DFT results

formula & symmetry & system & functional & remark & result \\
\hline
Hf2Zr3Se10 & C2/m & +1.5% uniaxial strain along [010] & DFT (PBE) & doubtful & density of states within about 0.4 eV of the Fermi energy 0.334 states/eV per atom \\
tetragonal Pb2SnTiO6 & P4mm & at 3 GPa & hybrid DFT (HSE06) & - & theoretical band gap 2.93 eV \\